Simulation summary

formula; space group; system; theory; remark; result
gas-phase dissociative ionization e⁻ + ZnMe2 → ZnMe + CH3⁺ + 2 e⁻; -; -; r2SCAN-D4//ωB97X-D3(BJ); not checked against measurements; thermochemical threshold energy at 0 K 13.09 eV
gas-phase reaction SiH3(NSi2H6) + NH3 → SiH2(NH2)(NSi2H6) + H2; -; NSi2H6: disilylamido; CCSD(T)//PBE0-D3(BJ); "not checked against measurements; the barrier from the reactants' complex may be much higher"; activation enthalpy at 298 K (one step, from separated reactants) 150.1 kJ/mol
Ir(CH₂CHCH₂)(CO)₃ + H → Ir(CO)₃ + CH₃CHCH₂ reaction with all species adsorbed on Ir(211); -; -; harmonic transition-state theory on RPBE//rev-vdW-DF2; "a lower minimum lies just before the saddle; only an estimate, as no saddle converged"; "log10 of the forward rate constant in s⁻¹ (200 °C, per site at unit coverages) 10.5; log10 of the forward rate constant in s⁻¹ (300 °C, per site at unit coverages) 11.2; log10 of the forward rate constant in s⁻¹ (400 °C, per site at unit coverages) 11.7"
gaseous NbF5(C2H4); -; name: (ethylene)pentafluoroniobium; ωB97X-D3(BJ); -; largest F-Nb-F angle 166 degrees
La2Sn5; Cmmm; r2SCAN structure, axes a < c < b; PBEsol + Boltzmann transport with a constant mean free path; "the same calculation in r2SCAN missed its lab check; a component's sign depends on the scattering that is assumed; so anisotropic that a polycrystal's value can lie far from the mean"; "ordinary weak-field Hall coefficient at 295 K (negative if electron-like) (field along a) 1.88 ×10⁻¹⁰ m³/C; ordinary weak-field Hall coefficient at 295 K (negative if electron-like) (field along b) -2.44 ×10⁻¹⁰ m³/C; ordinary weak-field Hall coefficient at 295 K (negative if electron-like) (field along c) 9.42 ×10⁻¹⁰ m³/C; ordinary weak-field Hall coefficient at 295 K (negative if electron-like) (averaged over directions) 2.95 ×10⁻¹⁰ m³/C"
the gas-phase reaction W(iBu)Cl5 → WCl5 + iBu; -; -; a collision-limit estimate on ωB97M-V//PBE0-D3(BJ); "not checked against measurements; spin-orbit coupling is treated only roughly"; "log10 of an upper bound on the high-pressure rate constant in s⁻¹ (200 °C) 11.2; log10 of an upper bound on the high-pressure rate constant in s⁻¹ (300 °C) 12.8"
H-terminated Si(001)-(2×1) apart from the reaction site, with one Ga atom in the nearest equivalent top-layer site not bonded to the reaction site; -; reaction B2H6(g) → BH3* + BH3(g) (dissociative adsorption) at the two atoms of one dimer (bare Si and bare Si), no H on Ga, 2.36 nm² cell; RPBE//r2SCAN+rVV10; not checked against measurements; "adsorption energy before reaction (negative if bound) 0.06 eV; reaction energy (from the separated reactants to the separated products) 0.17 eV"
gas-phase reaction Rh(iPr-amd)(cod) + NH3 → Rh(NH2)(cod) + HiPr-amd; -; cod: 1,5-cyclooctadiene, iPr-amd: N,N'-diisopropylacetamidinato; ωB97M(2)//PBE0-D3(BJ); not checked against measurements; reaction enthalpy at 298 K 153.8 kJ/mol
the aqueous conversion of [BiF(H2O)7]²⁺ (dodecahedral, singlet) to [BiF(H2O)6]²⁺ (pentagonal bipyramidal, singlet); -; balanced by liquid water; LC-ωPBE-D3(BJ)/SMD//B3LYP-D4 with no outer waters; not checked against measurements; standard Gibbs energy change at 25 °C 4.8 kJ/mol
GeH₄ on chlorinated monoclinic HfO₂(1̄11) with 2.3 terminal and 6.9 bridging Cl per nm²; -; coverage 0.76 per nm², intact; ωB97M-V//r2SCAN+rVV10; not checked against measurements; adsorption energy (negative if bound) -0.23 eV
trimethylsiloxy-functionalized α-cristobalite SiO₂(101) (2.4 OSiMe3 and 2.4 OH per nm²) with adsorbed C₂H₂; -; coverage 0.61 per nm², intact; r2SCAN+rVV10; "one of several forms of this termination; at best metastable, as a reacted form is lower in r2SCAN+rVV10"; vacuum level shift on adsorption -0.03 eV
tantalum hemicarbide; No. 164; Co diffusion via vacancies, on Ta's site, paired with a vacancy of Ta; optB86b-vdW on r2SCAN geometries; the same calculation in r2SCAN missed its lab check; activation energy of diffusion at a fixed vacancy concentration 2.20 eV
bare Si(100) p(2×2) surface with tilted dimers; -; "C atom (bonded to 2 F and C, and to Si of the surface; one of 2 alike) of intact adsorbed hexafluorobutadiene, coverage 0.85 per nm²"; PBEsol ΔSCF on r2SCAN+rVV10 geometries; its lab check passed, but had no case like this; core-level C 1s binding energy (from the vacuum level of the adsorbate-free surface, calibrated to one measured line) 293.01 eV
vanadium; No. 229; [001](100) slip; RPBE on r2SCAN geometries; not checked against measurements; unstable stacking fault energy (relaxed only along the normal) 2018 mJ/m²
amorphous Al₂O₃ with 7.2 OH/nm²; -; "reaction O-H* + GaMe3 → O-GaMe2* + CH4 (GaMe3 = trimethylgallium) at a full inhibitor layer of aniline (bound by aniline + OH* → C6H6N* + H2O; 4.5 per nm²), 1.11 nm² cell"; r2SCAN+rVV10; "one patch of a glass that a learned potential made; the slab has a lower form"; "Bader charge of the reacting O atom at the transition state -1.58 e; Bader charge of the reacting H atom at the transition state 0.49 e; Bader charge of the reacting Ga atom at the transition state 1.41 e; Bader charge of the reacting C atom at the transition state -0.51 e"
Al in place of Hf at the 180° domain wall on (100) in polar orthorhombic (Pca21) HfO2; -; with the tetragonal pattern kept and the polar layers in register, charge -1, defect at (0, 0, 0) of the non-polar parent's cell, one defect per 51 Å² of wall, wall moving with oxygen staying in its cation tetrahedron; PBEsol on r2SCAN+rVV10 geometries; "not checked against measurements; depends on the cell's width"; barrier for the same area of wall without the defect 0.321 eV
a-InGaZnO₄ model prepared by cooling at 270 K/ps; -; O atom (neighbours Ga at 1.82 Å (which has 4 O), Ga at 1.87 Å (5 O), In at 2.17 Å (6 O)), defect-free, quenched sample 2, rearranged to a lower form, 1 eV broadening, energy scale calibrated to ZnO's measured peak; LAK with a full core hole on r2SCAN geometries; "not checked against measurements; a learned potential made the glass"; peak cross-section of the O K-edge absorption (the only peak) 1.24 Mb
amorphous TiO2 with 4.1 OH per nm²; -; "H2O adsorbed on a full inhibitor layer of butylphosphonic acid (bound by BuPO3H2 + OH* → PC4H10O3* + H2O; 3.4 per nm²), 1.46 nm² cell"; r2SCAN+rVV10; "this method missed its lab check on layers' densities and losses; one patch of a glass that a learned potential made"; molecular adsorption energy (negative if bound) -0.68 eV
non-polar orthorhombic (Pbcn) HfO2 with uncompensated vacancies on 3.12% of the O sites; -; clamped to the polar phase's (001) plane at 0% biaxial strain, in its own lowest orientation, Hf32O62 cell; r2SCAN+rVV10; not checked against measurements; "shortest edge of the pseudocubic cell 5.015 Å; middle edge of the pseudocubic cell 5.230 Å; longest edge of the pseudocubic cell 5.585 Å"
an adlayer of NH3 on Ni(111); -; 0.85 nm² cell; optB88-vdW//rev-vdW-DF2; not checked against measurements; "mean adsorption energy per adsorbate (negative if bound) (1.2 per nm²) -0.99 eV; mean adsorption energy per adsorbate (negative if bound) (2.4 per nm²) -0.88 eV; mean adsorption energy per adsorbate (negative if bound) (3.5 per nm²) -0.78 eV; mean adsorption energy per adsorbate (negative if bound) (4.7 per nm²) -0.70 eV; mean adsorption energy per adsorbate (negative if bound) (5.9 per nm²) -0.57 eV"
cluster of 3 Ir atoms on the bare IrO₂(110) surface; -; unreacted with the surface; DFT-PBEsol; "the same calculation in r2SCAN+rVV10 missed its lab check; the thin slab distorts"; energy of the heaped or upright form less the flat-lying form 0.38 eV
gaseous IF; -; name: iodine monofluoride; ωB97M-V//ωB97X-D3(BJ); -; "change in the cation's energy on relaxing from the neutral's geometry -0.07 eV; change in the anion's energy on relaxing from the neutral's geometry -0.91 eV"
CH₃CHCH₂N(CH₃)CH₃_ads → CH₃CHCHN(CH₃)CH₃_ads + H_ads on aluminum-terminated theta-phase CuAl₂(001); -; -; optB88-vdW//rev-vdW-DF2; the same calculation in rev-vdW-DF2 missed its lab check; activation barrier from the adsorbed reactant 1.37 eV
amorphous 1:2:1 indium-gallium-zinc oxide; -; "Zn atom (bonded to 4 O; 3.28 Å from the defect) at an O vacancy holding one H (charge -1; as H on metal; the missing O was bonded to 2 In and 1 Ga; nearest metals Ga at 1.6 Å, In at 1.9 Å, In at 2.3 Å, In at 3.2 Å and Zn at 3.3 Å)"; LAK on r2SCAN geometries; "such values missed their lab check; a learned potential made the glass; metals trap two of the electrons, and in HSE06 such forms are almost never as stable as charge +1"; quadrupole coupling C_Q of ⁶⁷Zn -22.8 MHz